Relaxed structures from a DFT study of Nb on Ti's site at the top of the slip by 1/3[-12-10] on (10-10) in Ti (P63/mmc)

They can include metastable forms and reference structures, such as a clean host or a free molecule. Learned potentials proposed many of the starting structures, and made any amorphous part.

A guest at one site (NbTi143, net moment 0.1 μB), relaxed in r2SCAN with the slip held:
144
Lattice="5.8718 -9.2776 0 5.8718 9.2776 0 0.4404 0 23.0666" pbc="T T T"
Ti 5.873 -5.8 0.775
Ti 2.936 -1.159 0.775
Ti 5.872 -1.16 0.775
Ti 8.807 -1.161 0.773
Ti 2.936 3.479 0.775
Ti 5.872 3.48 0.775
Ti 8.807 3.48 0.773
Ti 5.873 8.119 0.775
Ti 4.404 -3.478 1.641
Ti 7.341 -3.481 1.646
Ti 1.47 1.16 1.644
Ti 4.404 1.16 1.644
Ti 7.339 1.16 1.644
Ti 10.273 1.16 1.64
Ti 4.404 5.797 1.641
Ti 7.341 5.8 1.646
Ti 4.403 -5.796 3.311
Ti 7.342 -5.802 3.323
Ti 1.47 -1.156 3.323
Ti 4.402 -1.158 3.316
Ti 7.34 -1.159 3.318
Ti 10.275 -1.162 3.311
Ti 4.402 3.478 3.316
Ti 7.34 3.479 3.318
Ti 5.862 -8.118 4.194
Ti 2.94 -3.477 4.206
Ti 5.871 -3.477 4.202
Ti 8.812 -3.481 4.206
Ti 2.942 1.16 4.211
Ti 5.868 1.16 4.206
Ti 8.809 1.16 4.205
Ti 5.871 5.796 4.202
Ti 5.864 -5.797 5.833
Ti 2.941 -1.165 5.848
Ti 5.872 -1.158 5.846
Ti 8.81 -1.163 5.843
Ti 2.941 3.484 5.848
Ti 5.872 3.478 5.846
Ti 8.81 3.482 5.843
Ti 5.864 8.117 5.833
Ti 1.452 1.16 6.738
Ti 4.417 -3.47 6.782
Ti 7.335 -3.485 6.764
Ti 4.41 1.16 6.793
Ti 7.334 1.16 6.766
Ti 10.275 1.16 6.777
Ti 4.417 5.789 6.782
Ti 7.335 5.804 6.764
Ti 4.406 -5.79 8.349
Ti 7.329 -5.806 8.323
Ti 1.457 -1.152 8.323
Ti 7.338 -1.16 8.311
Ti 10.278 -1.168 8.349
Ti 7.338 3.48 8.311
Ti 4.415 -1.162 8.392
Ti 4.415 3.482 8.392
Ti 2.929 -3.477 9.342
Ti 8.801 -3.482 9.342
Nb 2.9 1.16 9.347
Ti 8.808 1.16 9.347
Ti 5.831 -8.118 9.381
Ti 5.9 -3.479 9.428
Ti 5.906 1.16 9.45
Ti 5.9 5.798 9.428
Ti 4.841 -5.798 11.026
Ti 7.783 -5.828 10.966
Ti 7.751 -1.171 10.961
Ti 10.713 -1.161 11.026
Ti 1.911 -1.13 10.966
Ti 7.751 3.49 10.961
Ti 4.874 -1.158 11.076
Ti 4.874 3.478 11.076
Ti 6.317 -8.118 12.041
Ti 3.357 -3.472 12.025
Ti 9.229 -3.487 12.025
Ti 3.394 1.16 12.009
Ti 9.232 1.16 12.032
Ti 6.315 -3.49 12.081
Ti 6.339 1.16 12.097
Ti 6.315 5.81 12.081
Ti 6.317 -5.807 13.622
Ti 3.369 -1.161 13.619
Ti 6.325 -1.164 13.636
Ti 9.237 -1.162 13.601
Ti 3.369 3.48 13.619
Ti 6.325 3.484 13.636
Ti 9.237 3.481 13.601
Ti 6.317 8.126 13.622
Ti 4.84 -3.48 14.541
Ti 1.914 1.16 14.541
Ti 4.849 1.16 14.545
Ti 10.711 1.16 14.535
Ti 4.84 5.8 14.541
Ti 7.779 -3.483 14.555
Ti 7.787 1.16 14.566
Ti 7.779 5.803 14.555
Ti 4.839 -5.799 16.178
Ti 7.78 -5.802 16.189
Ti 1.908 -1.156 16.189
Ti 4.844 -1.16 16.184
Ti 7.786 -1.163 16.193
Ti 10.711 -1.16 16.178
Ti 4.844 3.479 16.184
Ti 7.786 3.482 16.193
Ti 6.309 -8.118 17.066
Ti 3.378 -3.476 17.077
Ti 6.309 -3.48 17.072
Ti 9.249 -3.482 17.077
Ti 3.378 1.16 17.073
Ti 6.313 1.16 17.074
Ti 9.252 1.16 17.081
Ti 6.309 5.799 17.072
Ti 6.31 -5.8 18.745
Ti 3.377 -1.159 18.749
Ti 6.311 -1.16 18.748
Ti 9.25 -1.161 18.748
Ti 3.377 3.478 18.749
Ti 6.311 3.48 18.748
Ti 9.25 3.48 18.748
Ti 6.31 8.12 18.745
Ti 4.845 -3.479 19.617
Ti 7.779 -3.48 19.615
Ti 1.908 1.16 19.613
Ti 4.845 1.16 19.617
Ti 7.78 1.16 19.616
Ti 10.716 1.16 19.618
Ti 4.845 5.798 19.617
Ti 7.779 5.799 19.615
Ti 4.844 -5.798 21.299
Ti 7.779 -5.799 21.297
Ti 1.908 -1.159 21.297
Ti 4.845 -1.16 21.299
Ti 7.78 -1.16 21.297
Ti 10.716 -1.16 21.299
Ti 4.845 3.479 21.299
Ti 7.78 3.479 21.297
Ti 6.313 -8.118 22.158
Ti 3.375 -3.478 22.158
Ti 6.313 -3.479 22.16
Ti 9.247 -3.48 22.158
Ti 3.376 1.16 22.158
Ti 6.312 1.16 22.16
Ti 9.247 1.16 22.158
Ti 6.313 5.799 22.16

A guest at one site (NbTi143, net moment 0.5 μB), relaxed in r2SCAN with the slip held:
144
Lattice="5.8718 -9.2776 0 5.8718 9.2776 0 0.4404 0 23.0666" pbc="T T T"
Ti 5.873 -5.799 0.773
Ti 2.935 -1.159 0.775
Ti 5.872 -1.159 0.773
Ti 8.807 -1.161 0.775
Ti 2.935 3.479 0.773
Ti 5.873 3.479 0.775
Ti 8.807 3.479 0.775
Ti 5.872 8.118 0.773
Ti 4.402 -3.479 1.642
Ti 7.339 -3.476 1.645
Ti 1.467 1.157 1.645
Ti 4.406 1.16 1.642
Ti 7.34 1.162 1.646
Ti 10.274 1.159 1.642
Ti 4.406 5.798 1.642
Ti 7.34 5.796 1.646
Ti 4.408 -5.799 3.313
Ti 7.34 -5.799 3.313
Ti 1.466 -1.166 3.318
Ti 4.405 -1.16 3.313
Ti 7.338 -1.153 3.318
Ti 10.277 -1.16 3.313
Ti 4.4 3.479 3.313
Ti 7.341 3.479 3.323
Ti 5.873 -8.124 4.201
Ti 2.941 -3.483 4.21
Ti 5.873 -3.473 4.201
Ti 8.807 -3.472 4.196
Ti 2.935 1.153 4.196
Ti 5.867 1.17 4.211
Ti 8.813 1.164 4.21
Ti 5.867 5.789 4.211
Ti 5.864 -5.799 5.817
Ti 2.938 -1.161 5.841
Ti 8.81 -1.158 5.841
Ti 5.865 -1.147 5.84
Ti 2.949 3.479 5.804
Ti 5.865 8.105 5.84
Ti 5.868 3.479 5.87
Ti 8.814 3.479 5.855
Ti 4.411 -3.475 6.779
Ti 7.334 -3.453 6.762
Ti 1.462 1.133 6.762
Ti 4.394 1.169 6.782
Ti 7.348 1.167 6.774
Ti 10.283 1.155 6.779
Ti 4.394 5.79 6.782
Ti 7.348 5.792 6.774
Ti 4.431 -5.799 8.328
Nb 7.353 -5.799 8.309
Ti 1.465 -1.172 8.343
Ti 4.403 -1.164 8.334
Ti 10.274 -1.156 8.334
Ti 7.336 -1.148 8.343
Ti 4.365 3.479 8.368
Ti 7.347 3.479 8.364
Ti 5.875 -8.149 9.406
Ti 2.954 -3.485 9.4
Ti 5.875 -3.448 9.406
Ti 8.801 -3.443 9.386
Ti 2.93 1.124 9.386
Ti 5.856 1.167 9.366
Ti 8.826 1.166 9.4
Ti 5.856 5.791 9.366
Ti 7.764 -5.799 10.936
Ti 4.832 -5.799 10.972
Ti 1.907 -1.152 11.015
Ti 7.779 -1.167 11.015
Ti 10.708 -1.17 11.001
Ti 4.837 -1.149 11.001
Ti 4.877 3.479 11.033
Ti 7.793 3.479 11.035
Ti 9.236 -3.49 12.045
Ti 3.364 1.17 12.045
Ti 6.321 1.155 12.038
Ti 6.321 5.803 12.038
Ti 6.307 -8.118 12.06
Ti 3.385 -3.474 12.064
Ti 6.307 -3.479 12.06
Ti 9.256 1.155 12.064
Ti 6.315 -5.799 13.603
Ti 3.376 -1.155 13.622
Ti 6.309 -1.154 13.621
Ti 9.247 -1.164 13.622
Ti 3.361 3.479 13.613
Ti 6.318 3.479 13.619
Ti 9.263 3.479 13.622
Ti 6.309 8.112 13.621
Ti 4.843 1.166 14.539
Ti 7.783 1.162 14.549
Ti 4.843 5.792 14.539
Ti 7.783 5.796 14.549
Ti 4.847 -3.476 14.558
Ti 7.776 -3.476 14.552
Ti 1.904 1.156 14.552
Ti 10.719 1.156 14.558
Ti 4.849 -5.799 16.187
Ti 7.777 -5.799 16.183
Ti 1.908 -1.161 16.188
Ti 4.844 -1.155 16.187
Ti 7.779 -1.159 16.188
Ti 10.716 -1.164 16.187
Ti 4.842 3.479 16.183
Ti 7.783 3.479 16.187
Ti 6.312 -8.12 17.08
Ti 3.377 -3.479 17.076
Ti 6.312 -3.477 17.08
Ti 9.248 -3.48 17.073
Ti 3.376 1.161 17.073
Ti 6.312 1.162 17.071
Ti 9.249 1.16 17.076
Ti 6.312 5.796 17.071
Ti 6.313 -5.799 18.748
Ti 3.376 -1.159 18.748
Ti 6.312 -1.157 18.748
Ti 9.248 -1.161 18.748
Ti 3.375 3.479 18.745
Ti 6.312 3.479 18.746
Ti 9.25 3.479 18.748
Ti 6.312 8.115 18.748
Ti 4.845 -3.478 19.618
Ti 7.78 -3.478 19.616
Ti 1.908 1.159 19.616
Ti 4.844 1.161 19.615
Ti 7.781 1.161 19.616
Ti 10.716 1.159 19.618
Ti 4.844 5.797 19.615
Ti 7.781 5.798 19.616
Ti 4.844 -5.799 21.298
Ti 7.781 -5.799 21.296
Ti 1.908 -1.16 21.298
Ti 4.844 -1.159 21.298
Ti 7.78 -1.159 21.298
Ti 10.716 -1.161 21.298
Ti 4.844 3.479 21.298
Ti 7.78 3.479 21.298
Ti 6.313 -8.118 22.159
Ti 3.376 -3.479 22.16
Ti 6.313 -3.479 22.159
Ti 9.248 -3.479 22.158
Ti 3.376 1.159 22.158
Ti 6.313 1.16 22.159
Ti 9.247 1.16 22.16
Ti 6.313 5.798 22.159

A guest at one site (NbTi143), relaxed in r2SCAN with the slip held:
144
Lattice="5.8718 -9.2776 0 5.8718 9.2776 0 0.4404 0 23.0666" pbc="T T T"
Ti 5.872 -5.797 0.767
Ti 2.936 -1.159 0.77
Ti 5.869 -1.157 0.773
Ti 8.811 -1.157 0.776
Ti 2.936 3.479 0.77
Ti 5.869 3.477 0.773
Ti 8.811 3.476 0.776
Ti 5.872 8.117 0.767
Ti 4.405 -3.479 1.644
Ti 7.339 -3.473 1.631
Ti 1.465 1.16 1.647
Ti 4.399 1.16 1.647
Ti 7.339 1.16 1.642
Ti 10.284 1.16 1.647
Ti 4.405 5.798 1.644
Ti 7.339 5.792 1.631
Ti 4.41 -5.803 3.319
Ti 7.336 -5.787 3.293
Ti 1.465 -1.171 3.293
Ti 4.402 -1.154 3.32
Ti 7.338 -1.156 3.314
Ti 10.282 -1.155 3.319
Ti 4.402 3.474 3.32
Ti 7.338 3.476 3.314
Ti 5.891 -8.118 4.223
Ti 2.934 -3.487 4.19
Ti 5.873 -3.471 4.198
Ti 8.806 -3.472 4.19
Ti 2.916 1.16 4.205
Ti 5.875 1.16 4.209
Ti 8.807 1.16 4.199
Ti 5.873 5.79 4.198
Ti 5.886 -5.774 5.839
Ti 2.919 -1.178 5.825
Ti 8.808 -1.153 5.836
Ti 2.919 3.498 5.825
Ti 8.808 3.473 5.836
Ti 5.886 8.093 5.839
Ti 5.874 -1.154 5.851
Ti 5.874 3.474 5.851
Ti 4.394 1.16 6.745
Ti 4.39 -3.479 6.756
Ti 7.351 -3.465 6.773
Ti 7.353 1.16 6.782
Ti 10.266 1.16 6.754
Ti 4.39 5.798 6.756
Ti 7.351 5.784 6.773
Nb 1.478 1.16 6.895
Ti 4.411 -5.807 8.301
Ti 4.375 -1.153 8.297
Ti 10.283 -1.151 8.301
Ti 4.375 3.473 8.297
Ti 7.35 -5.761 8.385
Ti 1.478 -1.198 8.385
Ti 7.351 -1.153 8.385
Ti 7.351 3.472 8.385
Ti 5.842 -3.462 9.32
Ti 5.841 1.16 9.312
Ti 5.842 5.782 9.32
Ti 5.873 -8.118 9.366
Ti 2.955 -3.498 9.445
Ti 8.827 -3.46 9.445
Ti 8.832 1.16 9.438
Ti 2.962 1.16 9.472
Ti 4.824 -5.789 10.95
Ti 4.821 -1.158 10.943
Ti 10.696 -1.169 10.95
Ti 4.821 3.477 10.943
Ti 7.798 -5.795 11.078
Ti 1.926 -1.163 11.078
Ti 7.805 -1.158 11.075
Ti 7.805 3.477 11.075
Ti 6.29 -8.118 12.032
Ti 6.303 -3.475 12.008
Ti 6.297 1.16 12.002
Ti 6.303 5.795 12.008
Ti 3.393 -3.48 12.09
Ti 9.265 -3.478 12.09
Ti 3.382 1.16 12.092
Ti 9.264 1.16 12.084
Ti 6.299 -5.793 13.609
Ti 3.388 -1.161 13.64
Ti 6.299 -1.157 13.604
Ti 9.263 -1.158 13.64
Ti 3.388 3.481 13.64
Ti 6.299 3.477 13.604
Ti 9.263 3.477 13.64
Ti 6.299 8.112 13.609
Ti 7.777 -3.477 14.536
Ti 1.901 1.16 14.539
Ti 7.774 1.16 14.534
Ti 7.777 5.796 14.536
Ti 4.85 -3.478 14.557
Ti 4.848 1.16 14.553
Ti 10.721 1.16 14.562
Ti 4.85 5.797 14.557
Ti 4.849 -5.797 16.196
Ti 7.775 -5.797 16.18
Ti 1.903 -1.161 16.18
Ti 4.85 -1.159 16.194
Ti 7.775 -1.159 16.18
Ti 10.721 -1.161 16.196
Ti 4.85 3.478 16.194
Ti 7.775 3.478 16.18
Ti 6.315 -8.118 17.08
Ti 3.374 -3.479 17.068
Ti 6.316 -3.478 17.078
Ti 9.245 -3.479 17.068
Ti 3.373 1.16 17.067
Ti 6.315 1.16 17.079
Ti 9.245 1.16 17.068
Ti 6.316 5.798 17.078
Ti 6.314 -5.798 18.749
Ti 3.374 -1.16 18.744
Ti 6.314 -1.159 18.75
Ti 9.246 -1.159 18.746
Ti 3.374 3.479 18.744
Ti 6.314 3.479 18.75
Ti 9.246 3.478 18.746
Ti 6.314 8.117 18.749
Ti 4.843 -3.479 19.612
Ti 7.781 -3.478 19.616
Ti 1.909 1.16 19.617
Ti 4.843 1.16 19.612
Ti 7.78 1.16 19.618
Ti 10.716 1.16 19.613
Ti 4.843 5.799 19.612
Ti 7.781 5.797 19.616
Ti 4.844 -5.799 21.295
Ti 7.781 -5.797 21.297
Ti 1.909 -1.161 21.297
Ti 4.843 -1.159 21.295
Ti 7.781 -1.159 21.3
Ti 10.716 -1.159 21.295
Ti 4.843 3.478 21.295
Ti 7.781 3.478 21.3
Ti 6.313 -8.118 22.157
Ti 3.379 -3.481 22.157
Ti 6.31 -3.477 22.154
Ti 9.25 -3.477 22.157
Ti 3.375 1.16 22.159
Ti 6.311 1.16 22.157
Ti 9.25 1.16 22.159
Ti 6.31 5.796 22.154

A guest at one site (NbTi143), relaxed in r2SCAN with the slip held:
144
Lattice="5.8718 -9.2776 0 5.8718 9.2776 0 0.4404 0 23.0666" pbc="T T T"
Ti 5.869 -5.799 0.782
Ti 2.936 -1.17 0.778
Ti 5.872 -1.16 0.768
Ti 8.808 -1.149 0.778
Nb 2.936 3.479 0.751
Ti 5.875 3.479 0.783
Ti 8.808 3.479 0.776
Ti 5.872 8.118 0.768
Ti 4.405 -3.485 1.646
Ti 7.341 -3.454 1.648
Ti 1.469 1.134 1.648
Ti 4.402 1.134 1.648
Ti 7.338 1.166 1.646
Ti 10.277 1.166 1.646
Ti 4.402 5.824 1.648
Ti 7.338 5.793 1.646
Ti 4.404 -5.799 3.319
Ti 7.339 -5.799 3.313
Ti 1.466 -1.166 3.323
Ti 4.406 -1.166 3.323
Ti 7.338 -1.153 3.323
Ti 10.278 -1.153 3.323
Ti 4.405 3.479 3.313
Ti 7.34 3.479 3.319
Ti 5.874 -8.116 4.209
Ti 2.936 -3.481 4.207
Ti 5.874 -3.481 4.209
Ti 8.808 -3.475 4.211
Ti 2.936 1.155 4.211
Ti 5.87 1.161 4.209
Ti 8.808 1.161 4.207
Ti 5.87 5.797 4.209
Ti 5.874 -5.799 5.842
Ti 2.936 -1.161 5.848
Ti 5.872 -1.16 5.847
Ti 8.808 -1.158 5.848
Ti 2.936 3.479 5.837
Ti 5.87 3.479 5.843
Ti 8.808 3.479 5.846
Ti 5.872 8.118 5.847
Ti 4.405 -3.48 6.775
Ti 7.341 -3.48 6.776
Ti 1.469 1.16 6.776
Ti 4.403 1.16 6.776
Ti 7.339 1.161 6.775
Ti 10.277 1.161 6.775
Ti 4.403 5.798 6.776
Ti 7.339 5.797 6.775
Ti 4.405 -5.799 8.344
Ti 7.341 -5.799 8.34
Ti 1.468 -1.16 8.344
Ti 4.404 -1.16 8.344
Ti 7.34 -1.159 8.344
Ti 10.276 -1.159 8.344
Ti 4.402 3.479 8.341
Ti 7.338 3.479 8.345
Ti 5.873 -8.117 9.385
Ti 2.936 -3.48 9.384
Ti 5.873 -3.48 9.385
Ti 8.808 -3.479 9.384
Ti 2.936 1.159 9.384
Ti 5.871 1.16 9.383
Ti 8.808 1.161 9.384
Ti 5.871 5.798 9.383
Ti 4.844 -5.799 11.009
Ti 7.779 -5.799 11.007
Ti 1.908 -1.16 11.008
Ti 4.844 -1.16 11.008
Ti 7.78 -1.159 11.008
Ti 10.716 -1.16 11.008
Ti 4.844 3.479 11.007
Ti 7.781 3.479 11.01
Ti 6.312 -8.118 12.049
Ti 3.377 -3.479 12.049
Ti 6.312 -3.479 12.049
Ti 9.248 -3.479 12.048
Ti 3.376 1.159 12.048
Ti 6.312 1.16 12.048
Ti 9.249 1.16 12.049
Ti 6.312 5.798 12.048
Ti 6.312 -5.799 13.617
Ti 3.376 -1.16 13.617
Ti 6.312 -1.159 13.616
Ti 9.248 -1.159 13.617
Ti 3.376 3.479 13.615
Ti 6.312 3.479 13.617
Ti 9.248 3.479 13.617
Ti 6.312 8.118 13.616
Ti 4.844 -3.479 14.546
Ti 7.78 -3.479 14.546
Ti 1.909 1.159 14.546
Ti 4.844 1.16 14.545
Ti 7.78 1.16 14.546
Ti 10.716 1.16 14.546
Ti 4.844 5.799 14.545
Ti 7.78 5.798 14.546
Ti 4.844 -5.799 16.185
Ti 7.781 -5.799 16.183
Ti 1.908 -1.16 16.184
Ti 4.845 -1.16 16.184
Ti 7.78 -1.159 16.184
Ti 10.716 -1.159 16.184
Ti 4.843 3.479 16.183
Ti 7.781 3.479 16.185
Ti 6.312 -8.117 17.072
Ti 3.376 -3.479 17.073
Ti 6.312 -3.48 17.072
Ti 9.248 -3.477 17.073
Ti 3.376 1.158 17.073
Ti 6.312 1.161 17.072
Ti 9.248 1.159 17.073
Ti 6.312 5.797 17.072
Ti 6.315 -5.799 18.746
Ti 3.376 -1.16 18.748
Ti 6.312 -1.16 18.741
Ti 9.248 -1.159 18.748
Ti 3.376 3.479 18.741
Ti 6.309 3.479 18.746
Ti 9.248 3.479 18.746
Ti 6.312 8.118 18.741
Ti 4.846 -3.481 19.615
Ti 7.78 -3.477 19.614
Ti 1.908 1.158 19.614
Ti 4.844 1.158 19.614
Ti 7.778 1.162 19.615
Ti 10.718 1.162 19.615
Ti 4.844 5.8 19.614
Ti 7.778 5.796 19.615
Ti 4.847 -5.799 21.3
Ti 7.786 -5.799 21.285
Ti 1.902 -1.166 21.294
Ti 4.85 -1.166 21.294
Ti 7.774 -1.154 21.294
Ti 10.722 -1.154 21.294
Ti 4.838 3.479 21.285
Ti 7.777 3.479 21.3
Ti 6.316 -8.115 22.161
Ti 3.376 -3.486 22.158
Ti 6.316 -3.482 22.161
Ti 9.248 -3.451 22.156
Ti 3.376 1.132 22.156
Ti 6.309 1.163 22.161
Ti 9.248 1.167 22.158
Ti 6.309 5.795 22.161

A guest at one site (NbTi143), relaxed in r2SCAN with the slip held:
144
Lattice="5.8718 -9.2776 0 5.8718 9.2776 0 0.4404 0 23.0666" pbc="T T T"
Ti 5.869 -5.799 0.772
Ti 2.937 -1.166 0.781
Ti 5.87 -1.154 0.781
Ti 8.809 -1.154 0.781
Ti 2.939 3.479 0.772
Ti 5.872 3.479 0.777
Ti 8.808 3.479 0.777
Ti 5.87 8.112 0.781
Ti 4.406 -3.48 1.647
Ti 7.34 -3.476 1.648
Ti 1.468 1.157 1.648
Ti 4.402 1.161 1.647
Ti 7.34 1.161 1.645
Ti 10.277 1.161 1.647
Ti 4.402 5.797 1.647
Ti 7.34 5.797 1.645
Ti 4.406 -5.799 3.316
Ti 7.34 -5.799 3.312
Ti 1.468 -1.161 3.32
Ti 4.404 -1.16 3.32
Ti 7.34 -1.158 3.32
Ti 10.276 -1.16 3.32
Ti 4.402 3.479 3.316
Ti 7.34 3.479 3.319
Ti 5.873 -8.117 4.207
Ti 2.937 -3.48 4.207
Ti 5.873 -3.48 4.207
Ti 8.807 -3.48 4.207
Ti 2.935 1.16 4.207
Ti 5.871 1.16 4.207
Ti 8.809 1.16 4.207
Ti 5.871 5.798 4.207
Ti 5.872 -5.799 5.843
Ti 2.936 -1.16 5.845
Ti 5.872 -1.159 5.845
Ti 8.808 -1.159 5.845
Ti 2.935 3.479 5.843
Ti 5.871 3.479 5.845
Ti 8.809 3.479 5.845
Ti 5.872 8.118 5.845
Ti 4.404 -3.479 6.774
Ti 7.34 -3.479 6.775
Ti 1.468 1.16 6.775
Ti 4.403 1.16 6.774
Ti 7.34 1.16 6.774
Ti 10.276 1.16 6.774
Ti 4.403 5.798 6.774
Ti 7.34 5.798 6.774
Ti 4.405 -5.799 8.342
Ti 7.34 -5.799 8.341
Ti 1.468 -1.16 8.342
Ti 4.404 -1.16 8.343
Ti 7.34 -1.159 8.342
Ti 10.276 -1.16 8.343
Ti 4.403 3.479 8.342
Ti 7.34 3.479 8.343
Ti 5.872 -8.118 9.383
Ti 2.936 -3.48 9.383
Ti 5.872 -3.479 9.383
Ti 8.808 -3.479 9.383
Ti 2.936 1.159 9.383
Ti 5.872 1.16 9.382
Ti 8.808 1.16 9.383
Ti 5.872 5.798 9.382
Ti 4.844 -5.799 11.008
Ti 7.78 -5.799 11.006
Ti 1.908 -1.16 11.007
Ti 4.844 -1.16 11.007
Ti 7.78 -1.159 11.007
Ti 10.716 -1.16 11.007
Ti 4.845 3.479 11.008
Ti 7.78 3.479 11.008
Ti 6.313 -8.118 12.048
Ti 3.376 -3.48 12.048
Ti 6.313 -3.479 12.048
Ti 9.248 -3.479 12.048
Ti 3.376 1.159 12.048
Ti 6.312 1.16 12.048
Ti 9.248 1.16 12.048
Ti 6.312 5.798 12.048
Ti 6.313 -5.799 13.615
Ti 3.377 -1.16 13.616
Ti 6.312 -1.159 13.616
Ti 9.248 -1.159 13.616
Ti 3.375 3.479 13.615
Ti 6.313 3.479 13.617
Ti 9.248 3.479 13.617
Ti 6.312 8.117 13.616
Ti 4.845 -3.48 14.545
Ti 7.78 -3.477 14.547
Ti 1.908 1.158 14.547
Ti 4.844 1.161 14.545
Ti 7.78 1.16 14.547
Ti 10.717 1.161 14.545
Ti 4.844 5.797 14.545
Ti 7.78 5.799 14.547
Ti 4.847 -5.799 16.185
Ti 7.78 -5.799 16.18
Ti 1.908 -1.16 16.186
Ti 4.844 -1.16 16.179
Ti 7.78 -1.159 16.186
Ti 10.716 -1.16 16.179
Ti 4.842 3.479 16.185
Ti 7.78 3.479 16.185
Ti 6.312 -8.12 17.072
Ti 3.378 -3.481 17.073
Ti 6.312 -3.477 17.072
Ti 9.248 -3.477 17.072
Ti 3.376 1.158 17.072
Ti 6.31 1.162 17.073
Ti 9.25 1.162 17.073
Ti 6.31 5.796 17.073
Ti 6.319 -5.799 18.735
Ti 3.382 -1.166 18.743
Ti 6.306 -1.154 18.743
Ti 9.254 -1.154 18.743
Ti 3.37 3.479 18.735
Ti 6.309 3.479 18.749
Ti 9.251 3.479 18.749
Ti 6.306 8.112 18.743
Ti 4.848 -3.482 19.617
Ti 7.78 -3.451 19.613
Ti 1.908 1.132 19.613
Ti 4.841 1.163 19.617
Ti 7.78 1.167 19.614
Ti 10.719 1.163 19.617
Ti 4.841 5.796 19.617
Ti 7.78 5.791 19.614
Ti 4.841 -5.799 21.305
Nb 7.78 -5.799 21.281
Ti 1.908 -1.171 21.3
Ti 4.844 -1.16 21.291
Ti 10.716 -1.16 21.291
Ti 7.78 -1.149 21.3
Ti 4.847 3.479 21.305
Ti 7.78 3.479 21.3
Ti 6.313 -8.143 22.163
Ti 3.378 -3.485 22.161
Ti 6.313 -3.454 22.163
Ti 9.247 -3.454 22.163
Ti 3.376 1.135 22.163
Ti 6.311 1.165 22.161
Ti 9.25 1.165 22.161
Ti 6.311 5.793 22.161
